FrYPo₂ (P6₃/mmc, #194), neutral interstitial H, supercell of 32 atoms; HSE06 (remark: doubtful); net spin moment of the cell: 0.500 μB; largest spin moment on one atom: 0.081 μB